Pt$_{6}$AuSn in P4/mmm
functional: r²SCAN
DOS at the Fermi level (SOC included): 0.96 per eV per atom

K$_{2}$SrOsO$_{6}$ in I4/m
functional: r²SCAN shifted to the HSE06 gap
static index of refraction (electronic only): 2.24
high-frequency dielectric constant ε$_{∞}$: 5.03
real part of the complex refractive index at 589 nm: 2.49
long-wavelength birefringence: 0.008
Δn at 589 nm: 0.013
energy at which direct absorption first reaches 1 per micrometre: 2.63 eV

WFe$_{2}$B in Cmcm
functional: r²SCAN
worst-axis ρ$_{0λ}$: 27.2 ×10⁻¹⁶ Ω m²

Hf4MnRu3 in P4/mmm
functional: r²SCAN
ε$_{2}$ at 0.5 eV excluding the intraband (Drude) term: 15
ε$_{2}$ at 0.75 eV excluding the intraband (Drude) term: 10
ε$_{2}$ at 1 eV excluding the intraband (Drude) term: 12
ε$_{2}$ at 1.25 eV excluding the intraband (Drude) term: 18
ε$_{2}$ at 1.5 eV excluding the intraband (Drude) term: 21
ε$_{2}$ at 2 eV excluding the intraband (Drude) term: 23

Cs$_{3}$Sr$_{2}$Br$_{4}$Cl$_{3}$ in Imm2
functional: r²SCAN+rVV10 shifted to the HSE06 gap
RI at 589 nm (along a): 1.65
b-axis refractive index at 589 nm: 1.66
n$_{c}$(589 nm): 1.66

Zr$_{2}$IrPd in Amm2
functional: r²SCAN
worst-axis ρ$_{0λ}$: 16.4 ×10⁻¹⁶ Ω m²

Sc$_{3}$PuS$_{6}$ in P2$_{1}$/m
functional: r²SCAN
m*$_{h}$,b: 2.4 m₀
valence-band hole effective mass at an angle of 12° to the reciprocal axis a*: 37 m₀

Ag$_{3}$Ga$_{3}$SiSe$_{8}$ in P$\bar{4}$
functional: r²SCAN+rVV10
electron effective mass in the ab plane: 0.16 m₀
electron effective mass along the c axis: 0.20 m₀